Within PBEsol on HSE06 geometries, the silicon-vacancy pair (SiHf–VO) in HfO₂ [#29] (charge -1, spin 1/2, on the O site with 3 Hf at a mean 2.10 Å, about C1 symmetry, nucleus: O with 1 Si at 1.75 Å and 2 Hf at 2.08 to 2.24 Å, 1.75 Å from the atom with the most spin) (remark: the electron may be partly the host's own) is found to have an isotropic ¹⁷O HFCC of -13.7 MHz, a ¹⁷O anisotropic hfi parameter (A∥ − a)/2 of -5.00 MHz and a local spin population from Voronoi analysis of 0.037 electrons.
Within HSE06, the calcium-germanium pair (CaAl–GeAl) in sapphire (Al₂O₃) (charge -1, spin 1/2, about C3 symmetry, nucleus: O with 4 Al at 1.82 to 2.00 Å, 4.23 Å from the atom with the most spin, mean of 3 alike) (remark: this charge is never the stable one) is found to have an isotropic ¹⁷O HFCC of -5.98 MHz, a ¹⁷O anisotropic hfi parameter (A∥ − a)/2 of -0.77 MHz, a CQ(¹⁷O) of 2.18 MHz, a quadrupolar asymmetry parameter ηQ of 0.75, a local spin population from Voronoi analysis of 0.005 electrons and an atomic s spin population ρs (PAW sphere) of 0.001 electrons.
The gallium-nitrogen pair (GaZr–NO) in m-ZrO₂ (charge -1, spin 1/2, on the O site with 3 Zr at a mean 2.09 Å, about C1 symmetry, nucleus: O with 1 Ga at 1.93 Å and 2 Zr at 2.01 to 2.13 Å, 2.82 Å from the atom with the most spin) was studied in DD-PBE0 on HSE06 geometries (remark: this charge is never the stable one), where its isotropic ¹⁷O HFCC equals -4.00 MHz, its ¹⁷O anisotropic hfi parameter (A∥ − a)/2 equals -2.15 MHz, its CQ(¹⁷O) equals -1.96 MHz and its local spin population from Voronoi analysis equals 0.011 electrons.
S on O's site in HfZrO4 [Pc] (polar orthorhombic phase, Hf and Zr in alternate (001) planes, charge +1, spin 1/2, on the O site with 2 Hf and 1 Zr at a mean 2.11 Å, about C1 symmetry, nucleus: O with 2 Zr at 2.14 to 2.28 Å and 2 Hf at 2.15 to 2.30 Å, 2.75 Å from the atom with the most spin) was studied in HSE06 (remark: this charge is never the stable one), where its isotropic ¹⁷O HFCC equals -17.0 MHz, its ¹⁷O anisotropic hfi parameter (A∥ − a)/2 equals -9.18 MHz, its CQ(¹⁷O) equals 1.05 MHz, its quadrupolar asymmetry parameter ηQ equals 0.81, its local spin population from Voronoi analysis equals 0.056 electrons and its atomic s spin population ρs (PAW sphere) equals 0.002 electrons.